HSE06 gives Ge at the N position (GeN) in wurtzite aluminum nitride [P6₃mc] (charge +1, spin 1, about Cs symmetry, nucleus: Al with 3 N at 1.86 to 1.88 Å and 1 Ge at 2.28 Å, 2.28 Å from the atom with the most spin) (remark: the isotropic part lacks core polarization) a ²⁷Al principal hyperfine constant A_ii (smallest in magnitude) of -2.53 MHz, an aluminum-27 A-tensor principal value ranked second by magnitude of -3.26 MHz and a ²⁷Al principal hyperfine constant A_ii (largest in magnitude) of 6.47 MHz.